compound & system & functional & remark & result \\
\hline
oxygen interstitial close to the amorphous Al$_{2}$O$_{3}$/amorphous InGaZnO$_{4}$ interface & 0.5 Å from interface 1 in a-InGaZnO$_{4}$, bonded to 1 O for q = +2 and to 2 Ga + 1 Zn for q = -2, E$_{F}$ at the VBM of a-InGaZnO$_{4}$, relative to O$_{2}$ molecules & HISS & one site in one model; includes a wider rearrangement of the stack; the defect moves or rebonds away from this site; not converged with the cell's size; not checked against measurements & formation energy (charge -2) 5.37 eV \\
SiCl(CH$_{3}$)$_{2}$(ads) on Ru(0001) & - & r2SCAN+rVV10//rev-vdW-DF2 & the same calculation in rev-vdW-DF2 missed its lab check & formation energy (against CH4(g), SiH4(g), HCl(g) and H2(g)) -2.31 eV \\
Zn(C$_{2}$H$_{5}$)(ads) on W(110) & - & RPBE//rev-vdW-DF2 & the same calculation in rev-vdW-DF2 missed its lab check & formation energy (against Zn(s), CH4(g) and H2(g)) 1.05 eV \\
interstitial O in amorphous In-Ga-Zn oxide (In:Ga:Zn = 1:1:2) & at a site where it rests at charge 0 as a peroxide ion, with O bonded to Zn at 2.01 Å, In at 2.17 Å, and O bonded to Zn at 1.97 Å, In at 2.29 Å, Fermi level at the conduction band minimum, against ½O2 & HISS & a learned potential made the glass; not checked against measurements, and a related check on crystals missed; one site in one model & formation energy (charge 0) 0.42 eV \\